Q: What does r²SCAN+rVV10 and r²SCAN give for tetragonal In$_{2}$Te$_{3}$ (indium(III) telluride) in I4$_{1}$md, No. 109?
A: The largest shear thickness coupling k2 is 1.2 %, the largest clamped film e31f is 0.12 C/m² and the largest harvesting figure is 0.21 GPa.